r2SCAN molecular dynamics predicts that one impact of a neutral 25 eV Kr atom on amorphous SiO₂ with fluorine, reconstructed (projectile launched perpendicular to the surface, aimed to miss fluorine 1.4 Å deep by 0.56 Å and silicon 2.3 Å deep by 0.92 Å, 0 K substrate, depths taken from the highest host atom, negative above it) (remark: the slab is thin for this impact; one trajectory, not a mean; a learned potential made the glass) has a projectile depth position (t = 78.2 fs) of 1.73 Å, a projectile depth position (t = 144.3 fs) of 2.38 Å, a projectile depth position (t = 257.7 fs) of 1.12 Å, a projectile depth position (t = 350.1 fs) of -0.56 Å and a projectile depth position (t = 410.1 fs) of -1.70 Å. r2SCAN molecular dynamics gives one impact of a neutral 25 eV Ar atom on (1̄11)-oriented hydroxylated monoclinic HfO₂ with 2.3 terminal OH per nm² and 2.3 bridging OH per nm² (incident along the normal, aimed at a point 0.1 Å from the highest Hf atom, on a line that passes 1.78 Å from O 0.7 Å below the top and 0.10 Å from Hf 1.7 Å below the top, slab at 0 K, depths below the host's highest atom, negative above it) (remark: one trajectory, not a mean) a projectile depth position (t = 39.7 fs) of -0.16 Å, a projectile depth position (t = 48.7 fs) of -0.78 Å and a projectile depth position (t = 57.7 fs) of -1.42 Å. r2SCAN molecular dynamics predicts that one impact of a neutral 25 eV Kr atom on Si(100)-(2×1) surface with all dimers doubly occupied by F (one per dimer atom) (normal incidence, b = 1.31 Å and 0.63 Å to Si atoms at 2.5 Å and 3.9 Å below the top respectively, Ts = 0 K, depth counted from the highest atom of the host, positive below) (remark: one trajectory, not a mean) has a projectile depth position (t = 636.2 fs) of 1.90 Å. r2SCAN molecular dynamics gives one impact of a neutral 35 eV Ar atom on bare amorphous InGaZnO₄ (projectile launched perpendicular to the surface, aimed to miss oxygen 2.0 Å deep by 0.86 Å and zinc 2.0 Å deep by 1.02 Å, 0 K substrate, depths taken from the highest host atom, negative above it) (remark: one trajectory, not a mean; a learned potential made the glass) a projectile depth position (t = 34.2 fs) of 1.33 Å, a projectile depth position (t = 54.8 fs) of 1.19 Å, a projectile depth position (t = 112 fs) of 0.26 Å, a projectile depth position (t = 144.1 fs) of -0.30 Å, a projectile depth position (t = 174.1 fs) of -0.85 Å and a projectile depth position (t = 232.9 fs) of -1.93 Å. r2SCAN molecular dynamics predicts that one impact of a neutral 50 eV Ar atom on bare Si₀.₅Ge₀.₅(100)-p(2×2) with asymmetric dimers (incident along the normal, aimed at a point 0.1 Å from the highest atom, which is Ge, on a line that passes 0.09 Å from Ge at the top and 1.84 Å from Ge 1.7 Å below the top, slab at 0 K, depths below the host's highest atom, negative above it) (remark: the slab is thin for this impact; one trajectory, not a mean) has a projectile depth position (t = 33.7 fs) of -1.51 Å and a projectile depth position (t = 47.3 fs) of -2.09 Å.